crystal & symmetry & case & method & remark & result \\
\hline
UNi4Zn & F-43m & In substituting for Zn, 1 in 4 & HSE06 & - & substitutional energy 0.20 eV \\
ordered YSc0.75In0.25N2 & No. 10 & V_Sc[0] (site 1 of 2), 32-atom cell & BEEF-vdW & doubtful: the moment doesn't fit the electron count, so bands are partly filled on this k-mesh & total magnetic moment per cell 2.769 Bohr magnetons; largest local spin magnetic moment μ_spin 0.265 Bohr magnetons \\
Sc2Hf2Ir3 & No. 12 & - & LDA & - & computed band-gap energy 0.00 eV \\
TiVGe (0 0 1) & No. 129 & 7.0 Å film & r2SCAN+D3(BJ) & - & net spin moment 0.52 μB/atom \\
Y2Ru3CoSi4 & No. 115 & V_Ru[0] (site 2 of 3), 30-atom cell, from the pure elements & HSE06 & doubtful: it includes the strain energy of another functional's geometry & ΔEf 2.93 eV \\
FeAsO4 & No. 31 & Ge_Fe, 1 in 4 & PBEsol & not the ground state & total magnetic moment per cell 14 Bohr magnetons; largest local spin magnetic moment μ_spin 3.878 Bohr magnetons \\
IrCu & - & (110) film, about 8 Å thick ({110} on the underlying tetragonal axes) & r2SCAN & - & E_vac − EF 5.19 eV \\
La2AsTe & P4/mmm & (110) surface, 6.3 Å film & r2SCAN & - & average nearest-neighbour interatomic distance 3.057 Å; vertical distance between the film's topmost and bottommost nuclei 3.821 Å; minimum nearest-neighbour distance 2.922 Å \\
MgZnAl4O8 & R3m & neutral Zn vacancy, 56-atom cell & MS0 & - & total magnetic moment per cell 2 Bohr magnetons; largest local spin magnetic moment μ_spin 0.267 Bohr magnetons \\
ordered In0.5Ga0.5S & No. 140 & Cd_Ga, 1 in 8 & HSE06 & - & substitutional energy 1.41 eV \\
TaMo2ReSe8 & No. 25 & Sb_Mo (site 2 of 2), 1 in 4 & vdW-DF-C09 & - & D(E) averaged from about 0.4 eV below to about 0.4 eV above EF 0.365 states/eV per atom; total magnetic moment per cell 0.001 Bohr magnetons; largest local spin magnetic moment μ_spin 0.001 Bohr magnetons \\
HgTl2SnI4 (0 1 0) & No. 12 & 7.0 Å film & HSE12s & doubtful: it includes the strain energy of another functional's geometry & surface energy σ 0.15 J/m2 \\
Nb3V5 (1 0 0) & No. 65 & 7.8 Å film & PBEsol & - & E_vac − EF 3.78 eV \\
PbS2 (1 0 0) & No. 58 & 10.8 Å film & r2SCAN & - & EA 3.75 eV \\
NiAs-type CoSb (11-20) & - & 9.6 Å film & HSE06 & - & D(E) averaged from about 0.4 eV below to about 0.4 eV above EF 0.484 states/eV per atom \\
ScHf4Rh5 (1 1 0) & No. 123 & 6.9 Å film & r2SCAN & - & surface energy σ 1.62 J/m2 \\
Ag2SbF8 & C2/m & - & PBEsol & - & D(E) averaged from about 0.4 eV below to about 0.4 eV above EF 0.241 states/eV per atom \\
TiMnRhGe (1 1 0) & No. 216 & 6.3 Å film & BEEF-vdW & doubtful: it includes the strain energy of another functional's geometry & surface energy σ 1.81 J/m2 \\
cubic SrNiO3 & - & - & r2SCAN & - & lattice parameter a 3.801 Å \\
rock-salt GaTe & Fm-3m & In substituting for Ga, 1 in 27 & r2SCAN+SOC & doubtful: it includes the strain energy of another functional's geometry & substitutional energy -0.30 eV \\
beta-SrSi2 & - & Zr_Sr, 1 in 10 & r2SCAN & - & substitutional energy 0.83 eV \\
ZrCu2Zn & Fm-3m & - & PBEsol & - & computed band-gap energy 0.00 eV \\
ordered GeS0.2Se0.6Te0.2 & No. 160 & - & PBEsol & - & computed largest spacing between adjacent energy levels near the Fermi level 0.271 eV; computed E_gap (HOMO-LUMO) 0.271 eV \\
Ag2ZnSnS4 & I-42m & Pd substituting for Sn, 1 in 4 & r2SCAN & - & lattice parameter a 5.519 Å; c 11.77 Å; ⟨dNN⟩ (dopant site, 4-fold coordination) 2.313 Å; lattice volume change on a per-atom basis -2.257 % \\